Calculations on the reaction O-H* + O-TiI3* → (O)2TiI2* + HI (later ligand exchange; following O-H* + TiI4 → O-TiI3* + HI; the grafted Ti is bonded to one O and one OH of the surface) on hydroxylated anatase TiO2(001) (4.7 terminal OH nm⁻²) (1.28 nm² supercell) with HSE06-D3(BJ)//r2SCAN+rVV10 (remark: not checked against measurements) yield a reaction energy (to the separated products) of 0.49 eV, a reaction energy (to the adsorbed products, before desorption) of 0.06 eV and a desorption energy of the gaseous product of 0.43 eV.
With rev-vdW-DF2, we obtain for the reaction cyclo[CCHCHCHCH]* → CHCHCHCHC* on Si/Ti-terminated C54-TiSi2(131) (axes a < b < c) (remark: not checked against measurements) a reaction energy (each species adsorbed separately) of 0.48 eV.
Calculations on the formation of 2 NH2* from N2H4* on Ir(211) at a precoverage of 9.1 NH nm⁻² (supercell area of 1.09 nm²) with RPBE//rev-vdW-DF2 (remark: not checked against measurements; the layer rearranges into a higher form than its reference, and a lower one may exist) yield a reaction energy (each species adsorbed separately) of -0.82 eV.
With RPBE//rev-vdW-DF2, we obtain for *H2O → *OH + *H on PF3*-precovered Ru(0001), 2.9 PF3* nm⁻² (supercell area of 1.02 nm²) (remark: not checked against measurements) a reaction energy (each species adsorbed separately) of -0.11 eV.
Calculations on the reaction NH2* + O* → NH* + OH* on Al-terminated Ni2Al3(10-11) with RPBE//rev-vdW-DF2 (remark: not checked against measurements) yield a reaction energy (each species adsorbed separately) of 0.70 eV.
With HSE06-D3(BJ)//r2SCAN+rVV10 with a ωB97M-V cluster correction, we obtain for the reaction Si2Cl6(g) → SiCl3* + SiCl3* (dissociative adsorption) at the two atoms of one dimer (bare Ge and bare Ge) on otherwise H-terminated Ge(001)-(2×1) (2.56 nm² supercell) (remark: not checked against measurements; other bonds change too) a reaction energy (from the separated reactants to the product) of -2.74 eV.
With rev-vdW-DF2, we obtain for the reaction Ti(CH3)2Cp2* + H* → Ti(CH3)2(Cp)* + CpH* on N/Ti-terminated TiN(100) (remark: this method puts whole depositions too far uphill) a reaction energy (each species adsorbed separately) of -0.88 eV.
Calculations on the reaction O-H* + SiCl4 → O-SiCl3* + HCl (first ligand exchange) on hydroxylated wurtzite ZnO(0001), with 5.6 bridging OH per nm² (1.08 nm² cell) with RPBE//r2SCAN+rVV10 (remark: not checked against measurements; other bonds change too; the polar slab has an unscreened field) yield a reaction energy (from the separated reactants to the separated products) of -0.26 eV.